Computed values

crystal  system  functional  remark  IR band intensity per simulation cell (electric field along the surface normal) [km/mol]
α-cristobalite SiO2(101) with 4.9 single silanols per nm²  band of the umbrella of CH3 bonded to Si (3 modes per cell) at the reacting site before the step O-SiMe3* + SiH(NMe2)3 → O-SiH(NMe2)2* + SiMe3(NMe2) (earlier: SiMe3(NMe2) binds at O-H and loses NMe2 as HNMe2), 1.6 nm² cell  r²SCAN+rVV10  not checked against measurements  19